DFT results

| Crystal | Symmetry | System | Method | Remark | Result |
|---|---|---|---|---|---|
| HfO2 | Pca2_1 | interstitial K diffusion, path: the lowest for long-range travel along one line, charge +1 | r2SCAN | not checked against measurements | migration energy 1.67 eV |
| aqueous species Ti(C6H5O7)(OH)2(H2O)⁻ | - | distorted octahedral, singlet, ligand bound by 1 alcohol O and 2 carboxyl O, protonated at carboxyl O; ligand, in any protonation state: citrate | B3LYP-D4/C-PCM with no outer waters | - | maximum harmonic vibrational wavenumber 3823 cm-1 |
| ZrSi2 | Cmcm | O substituting for Si in an off-center position, Si 4c site with nearest-neighbor Si at 2.39 Å | PBEsol + defect scattering theory | not checked against measurements | isotropic average of the dilute-limit defect resistivity per at.% 50.5 μΩ cm per at.% |
| gas-phase reaction Sn(NMe2)2 → Sn(NMe2) + NMe2 | - | - | ωB97M-V//PBE0-D3(BJ) in PySCF | not checked against measurements | BDE at 298 K 245.7 kJ mol⁻¹ |